Simulation summary

r2SCAN+rVV10 predicts that monoclinic OsTlNa2Br8 (P2/m, no. 10) has a net magnetic moment μ of 0.00 μB per atom.
r2SCAN meta-GGA gives monoclinic Pd11SrSi (C2/m, no. 12) a Pd 4d electron count per atom (filled states) of 9.4, an EF-referenced center of mass of the occupied Pd 4d partial DOS of -2.49 eV, a Si 3p electron count per atom (filled states) of 2.5 and an EF-referenced center of mass of the occupied Si 3p partial DOS of -4.34 eV.